Computed values

PBE run on TlCuHfSe3 (Cmcm, orthorhombic) finished: density = 7.74 g/cm³, energy above competing phases = -8 meV/atom, cohesive energy = 4.15 eV/atom